| Compound | Space group | Case | Method | Result |
|---|---|---|---|---|
| ordered GeSe1.5S0.5 | P1, triclinic | - | DFT (PBEsol) | density ρ 4.087 g/cm3; mean nearest-neighbour distance 2.312 Å; unit-cell edge length a 6.991 Å; b 7.093 Å; unit-cell edge length c 12.17 Å; mean bond length at the Se site for 2-fold coordination 2.374 Å |
| TaSiC2 | P63mc, hexagonal | P at the C position (next to 3 Si and 1 Ta), 1 in every 16 substituted | DFT (PBE) | unit-cell edge length a 3.237 Å; unit-cell edge length c 11.28 Å; doped-site bond distance d_avg, averaged over the 4 nearest neighbours 2.271 Å; atomic volume change ΔΩ/Ω0 2.881 % |